First-principles data

Compound & Symmetry & Theory & Energy of mixing from SrH2PbO2Br2 and SrH2PbO2Cl2 in the Cm structure [meV/atom] \\
\hline
SrH2PbO2BrCl & Cm & PBEsol+D3(BJ) & 5.996 \\